Calculated properties

[transition-state theory on HSE06-D3(BJ)//r2SCAN+rVV10] H-covered Si(001)-2×1, with one Sb atom as the first atom's partner in its dimer, reaction H* + H* → H2(g) (recombinative desorption) at neighbouring atoms of two dimers in one row (Si-H and Si-H), no H on Sb, 2.36 nm² cell (remark: r2SCAN+rVV10 missed its lab check on barriers): log10(k/s⁻¹) at 400 °C = -3.0, log10(k/s⁻¹) at 600 °C = 0.9, log10(k/s⁻¹) at 800 °C = 3.4, log10(k/s⁻¹) at 1000 °C = 5.1
[transition-state theory on HSE06-D3(BJ)//r2SCAN+rVV10] hydrogen-covered germanium (001)-2×1 surface with its in-plane lattice parameter changed by −1.5%, reaction H* + H* → H2(g) (recombinative desorption) at the two atoms of one dimer (Ge-H and Ge-H), slab model with a 2.48 nm² lateral cell (remark: r2SCAN+rVV10 missed its lab check on barriers): log10(k/s⁻¹) at 300 °C = -5.2, log10(k/s⁻¹) at 400 °C = -2.3, log10(k/s⁻¹) at 500 °C = -0.2
[transition-state theory on ωB97M-V//r2SCAN+rVV10 with a CCSD(T) cluster correction] otherwise H-covered Si(110), reaction Ge2H5* → GeH* + GeH4(g) (elimination from an adsorbed fragment; the group's GeH3 leaves with one of its own H atoms) at two bonded surface atoms (Si-Ge2H5 and Si-H), 1.25 nm² cell (remark: not checked against measurements; the products lie above the transition state): log10(k/s⁻¹) at 400 °C = 0.9, log10(k/s⁻¹) at 600 °C = 3.8, log10(k/s⁻¹) at 800 °C = 5.5, log10(k/s⁻¹) at 1000 °C = 6.8
[transition-state theory on rev-vdW-DF2//r2SCAN+rVV10] Br-covered Co(0001) (4.8 Br atoms per nm² on the terrace), etch step *CoBr + *Br → CoBr2(g) (the Co is an adatom, and takes Br from the terrace), periodic surface cell, 0.84 nm² in area (remark: not checked against measurements; the products lie above the transition state): log10(k/s⁻¹) for barrier crossing at 25 °C = 11.6, log10(k/s⁻¹) for barrier crossing at 250 °C = 11.9, log10(k/s⁻¹) for barrier crossing at 600 °C = 12.1
[transition-state theory on RPBE//r2SCAN+rVV10] α-cristobalite SiO2(101) with 4.9 single silanols per nm², reaction O-GaMe2* + NH2 → O-GaMe(CH2)* + NH3 (hydrogen abstraction by a radical; following O-H* + GaMe3 → O-GaMe2* + CH4; the grafted Ga is bonded to one O and one OH of the surface), 1.63 nm² cell (remark: not checked against measurements; a lower path may exist; depends by tenths of an eV on whether the radical is hydrogen-bonded; depends on whether the radical takes a hydrogen bond): log10 of the first-order rate constant in s⁻¹ for barrier crossing from the adsorbed state at 300 °C = 8.5
[transition-state theory on rev-vdW-DF2//r2SCAN+rVV10] clean Si(001)-2×1, strained by −3.0% in its plane, reaction S (adatom) + Si (top layer) → S (top layer) + Si (adatom) (an adatom's exchange into the top layer), 2.22 nm² cell (remark: not checked against measurements): log10(k/s⁻¹) at 400 °C = 3.2, log10(k/s⁻¹) at 600 °C = 5.4, log10(k/s⁻¹) at 800 °C = 6.9, log10(k/s⁻¹) at 1000 °C = 7.8
[transition-state theory on r2SCAN+rVV10] AlAs(110) clean surface, reaction Zn (adatom) + Al (top layer) → Zn (top layer) + Al (adatom) (an adatom's exchange into the top layer), slab model with a 1.36 nm² lateral cell (remark: not checked against measurements): log10(k/s⁻¹) at 400 °C = 1.0, log10(k/s⁻¹) at 550 °C = 3.1, log10(k/s⁻¹) at 700 °C = 4.6
[transition-state theory on HSE06-D3(BJ)//r2SCAN+rVV10 with a CCSD(T) cluster correction] Si0.5Ge0.5(100)-(2×1), with one H on each dimer atom, etch step (*Si)2SiF2 + HF(g) + H2O(g) → (*Si)SiF3 + *SiH + H2O(g) (HF breaking the Si-Si back bond, with H2O as the proton's relay; once the site has reacted with 1 HF), at the Si that starts bonded to F at 1.60, F at 1.61, Si at 2.34 and Si at 2.35 Å, whose 2.35 Å bond breaks, 1.22 nm² cell (remark: r2SCAN+rVV10 missed its lab check on barriers; one random arrangement of the alloy): base-10 logarithm of the first-order rate constant in s⁻¹ for reaction of the adsorbed reactant at 25 °C = -14.0, base-10 logarithm of the first-order rate constant in s⁻¹ for reaction of the adsorbed reactant at 250 °C = -3.4, base-10 logarithm of the first-order rate constant in s⁻¹ for reaction of the adsorbed reactant at 600 °C = 2.3
[transition-state theory on HSE06-D3(BJ)//r2SCAN+rVV10] otherwise clean GaN(11-20), reaction CH3* → CH2* + H* (decomposition of an adsorbed fragment; the group's H moves to a surface N atom that is three or more bonds from its site, and its C atom bonds to a surface Ga atom that is two bonds from its site) at two bonded surface atoms (Ga-CH3 and N-H), 1.14 nm² cell (remark: r2SCAN+rVV10 missed its lab check on barriers; a structure isn't fully relaxed): log10(k/s⁻¹) at 700 °C = 1.4, log10(k/s⁻¹) at 900 °C = 3.3, log10(k/s⁻¹) at 1100 °C = 4.7
[transition-state theory on r2SCAN+rVV10] clean germanium-terminated silicon (001) surface, 2×1, reaction Ga (adatom) + Ge (top layer) → Ga (top layer) + Ge (adatom) (an adatom's exchange into the top layer), slab model with a 2.36 nm² lateral cell (remark: not checked against measurements): log10(k/s⁻¹) at 400 °C = 6.5, log10(k/s⁻¹) at 600 °C = 7.9, log10(k/s⁻¹) at 800 °C = 8.8, log10(k/s⁻¹) at 1000 °C = 9.4
[transition-state theory on HSE06-D3(BJ)//r2SCAN+rVV10] bare Si(001)-(2×1) surface, biaxial strain +1.5%, reaction C (adatom) + Si (top layer) → C (top layer) + Si (adatom) (an adatom's exchange into the top layer), slab model with a 2.44 nm² lateral cell (remark: not checked against measurements; a bare dimer is flat rather than buckled in some state; on this stretched face a flat dimer may be lower): lg(k/s⁻¹), path start → TS, at 400 °C = 6.3, lg(k/s⁻¹), path start → TS, at 600 °C = 7.9, lg(k/s⁻¹), path start → TS, at 800 °C = 8.9, lg(k/s⁻¹), path start → TS, at 1000 °C = 9.5
[transition-state theory on HSE06-D3(BJ)//r2SCAN+rVV10] bare amorphous HfO2, ligand transfer O* + Hacnac → O-H* + acnac* (acnac = 4-iminopent-2-en-2-olate), which hands acnac to a top Hf atom (originally bonded to 5 O), 1.19 nm² cell (remark: not checked against measurements; one patch of a glass that a learned potential made): log10 of the first-order rate constant in s⁻¹ for reaction of the adsorbed reactant at 150 °C = 9.6, log10 of the first-order rate constant in s⁻¹ for reaction of the adsorbed reactant at 250 °C = 10.2, log10 of the first-order rate constant in s⁻¹ for reaction of the adsorbed reactant at 350 °C = 10.6